Calculated properties

* α-cristobalite SiO2(101) with 4.9 single silanols per nm², C atom (in C4H12N2Si; bonded to 3 H and N; one of 4 alike) of the adsorbed product of the step O-SiH(NMe2)2* + H → O-Si(NMe2)2* + H2 (earlier: SiH(NMe2)3 binds at O-H and loses NMe2 as HNMe2), coverage 0.61 per nm²: PBEsol ΔSCF on r2SCAN+rVV10 geometries (remark: not checked against measurements; the product may have lower forms) C 1s XPS chemical shift vs. gas-phase SiH[N(CH3)2]3 (C bonded to 3 H and N) -0.03 eV
* bare Ru(0001), C atom (in C2H6N; bonded to 3 H and N; one of 2 alike) of the adsorbed product of the step SiMe3* → SiMe2* + Me* (earlier: SiMe3(NMe2) dissociates at its bond to NMe2), coverage 0.99 per nm²: PBEsol ΔSCF on r2SCAN+rVV10 geometries (remark: not checked against measurements; the product may have lower forms) C 1s core-level shift vs. C bound to 3 H and N in gas-phase DMATMS after adding the work function of the adsorbate-free surface -0.77 eV
* hydroxylated monoclinic HfO2(-111) surface (2.3 terminal OH/nm², 2.3 bridging OH/nm²), C atom (in C4H10Al; bonded to 2 H, C and Al; C-C 1.54 Å, C-Al 1.97 Å) of the adsorbed product of the step O-H* + AlEt3 → O-AlEt2* + C2H6, adsorbed at an areal density of 0.76/nm²: PBEsol ΔSCF on r2SCAN+rVV10 geometries (remark: not checked against measurements; the product may have lower forms) C 1s binding energy shift relative to C bonded to 2 H, C and Al in gas-phase triethylaluminum -1.08 eV